According to DFT-r2SCAN, rhombohedral LiBaInTe2 [R3m] has a bulk modulus of 19 GPa.
At the G0W0 with spin-orbit coupling level, trigonal Cs3ScSi2O6F2 [P-3m1] shows a calculated band gap of 7.6 eV.
According to DFT-r2SCAN, PtTiO4 [P21/m] has a shear modulus of 62 GPa and a Young's modulus of 161 GPa.
At the DD-RSH-CAM level, orthorhombic AlS [Imm2] shows a calculated band gap of 2.8 eV.
At the DFT-r2SCAN level, NaY2InS4 [R-3m] shows a bulk modulus of 48 GPa.
According to DFT-r2SCAN, hexagonal HfTaCAs [P6_3mc] has a bulk modulus of 208 GPa.
At the BSE on r²SCAN level, monoclinic RbLiAlF5 [C2/c] shows a linear dichroism of the Li K edge of 25.90 Mb and a depth of the Li K edge's first peak under the conduction band by the Bethe-Salpeter equation of 2.9 eV.
According to Boltzmann equation in PET-MAD, on a structure that the potential relaxed and DFT didn't, HfTa4Ir4AuGaGe4 [I-4] (temperature: 300) has a mean lattice thermal conductivity at 300 K by the Boltzmann equation in a learned potential of 11.48 W/(m K), a lattice thermal conductivity in its best direction at 300 K by the Boltzmann equation in a learned potential of 12.20 W/(m K), a lattice thermal conductivity in its worst direction at 300 K by the Boltzmann equation in a learned potential of 11.12 W/(m K), a ratio of the best direction's lattice thermal conductivity to the worst's at 300 K by the Boltzmann equation in a learned potential of 1.10, a mean lattice thermal conductivity with one isotope of each element at 300 K by the Boltzmann equation in a learned potential of 11.57 W/(m K) and a mean width of the phonons, as a share of their frequency, at 300 K by the Boltzmann equation in a learned potential of 0.41 %.